Simulation summary

amorphous InGaZnO4, O atom (neighbours Ga at 1.87 Å (which has 4 O), Ga at 1.87 Å (4 O), In at 2.11 Å (5 O); 2.53 Å from the defect) at an O vacancy holding one H (charge +1; as H on metal; the missing O was bonded to 3 In and 1 Ga; nearest metals In at 2.1 Å, In at 2.2 Å, Ga at 2.3 Å, In at 2.3 Å and Ga at 3.3 Å) by HSE06 on r2SCAN geometries (remark: such values missed their lab check; a learned potential made the glass) → ¹⁷O NMR quadrupolar coupling parameter C_Q 6.53 MHz, asymmetry ηQ of the quadrupole coupling tensor 0.10